gas-phase electron-impact dissociative ionization O3 + e⁻ → O⁺ + O2 + 2e⁻, parent molecule: ozone by B2GP-PLYP-D3(BJ)//ωB97X-D3(BJ) (remark: this method's mean absolute error is over its lab check's limit; the double hybrid and the other functionals disagree) => thermodynamic threshold (T = 0 K) 13.80 eV
α-cristobalite SiO2(101) slab with single (Q3) silanols at a coverage of 4.9 nm⁻², C atom (in a molecule with no bond to the surface; bonded to 3 H and C; one of 2 alike) of intact adsorbed acetylacetone (enol), adsorbate coverage of 0.61 per nm² by PBEsol ΔSCF on r2SCAN+rVV10 geometries (remark: not checked against measurements) => ΔE_B(C 1s) relative to C bound to 3 H and C (non-H neighbor at 1.50 Å) in the free Hacac molecule -0.08 eV
amorphous form of InGaZnO4, O atom (bonded to 1 Ga and 3 Zn at 1.94 to 2.02 Å), quenched, defect-free, sample ID 4 by HSE06 on r2SCAN geometries (remark: such values missed their lab check; a learned potential made the glass) => ¹⁷O quadrupole coupling C_Q (eQV_zz/h) 1.28 MHz
ZnSe, Ge_Se, chemical potentials referenced to the elemental phases by HSE06 (remark: not checked against measurements) => energy of formation for net charge -2 with the electron chemical potential at the VBM 7.64 eV